Crystal; System; Method; Remark; Oxygen-17 quadrupolar coupling C_Q [MHz]; Quadrupolar asymmetry parameter ηQ
low-density non-crystalline InGaZnO4 (mass density 5.24 g/cm³); "O atom (bonded to 1 In and 2 Ga; 3.82 Å from the defect) at interstitial H (charge +1; as a hydroxyl; nearest metals Ga at 2.4 Å, In at 2.6 Å, Zn at 3.2 Å, Zn at 3.4 Å and Ga at 3.8 Å)"; r2SCAN; "such values missed their lab check; a learned potential made the glass; the structure isn't a minimum in HSE06"; 6.26; 0.44